## NaLiRaSnSe4 (I-4)
HSE06 results
volume: 29 Å³/atom

## C2H4S2 (Pna2_1), external pressure of 1.5 GPa
r²SCAN+D3(BJ) results
volume: 12 Å³/atom

## Ni3Tl2Se2 (R-3m)
PBEsol+DMFT results
largest lasting moment of a d shell in the paramagnet: 0.139 μB
largest instantaneous moment of a d shell: 0.994 μB
mass enhancement of the quasiparticles: 1.487

## YSc2Ga2N5 (R3m), fixed YSc2In2N5 cell
HSEsol results
theoretical smallest direct gap: 2.605 eV

## LuSiO (R-3m)
SevenNet-0 (machine-learned potential) results
shear modulus (Hill average): 49.13 GPa
Young's modulus (Hill average): 131.2 GPa
elastic constant C11: 184.0 GPa
elastic constant C12: 104.5 GPa
elastic constant C13: 102.5 GPa
elastic constant C33: 212.4 GPa

## WMo3Se3Te5 (P3m1)
rev-vdW-DF2 results
formation energy: -0.3 eV/atom

## CuSnZn2O4 (Imm2)
PBEsol+DMFT results
largest lasting moment of a d shell in the paramagnet: 0.839 μB
largest instantaneous moment of a d shell: 0.937 μB

## Mn2SeTe (Pmmn), on the lattice of Cd2SeTe
PBEsol results
reflectance at 589 nm: 37.92 %
refractive index at 589 nm: 3.936
extinction coefficient at 589 nm: 0.999
refractive index at 193 nm: 1.351
extinction coefficient at 193 nm: 1.732

## CaNi2GeSi (P4/nmm), fixed CaPt2GeSi cell
r²SCAN+rVV10 results
theoretical band gap: 0.0 eV

## RbKZnSe (F-43m)
DD-r²SCANH results
theoretical band gap: 2.9 eV

## Mg7S2Se2Te3 (R3m), biaxial ε_∥ = -2.25%, (11-20) plane
HSE06 results
volume: 27 Å³/atom

## C18H14O2S2 (P-1), external pressure of 4 GPa
r²SCAN+rVV10 results
remark: doubtful
hole mass (harmonic mean over directions): 1.220 m_e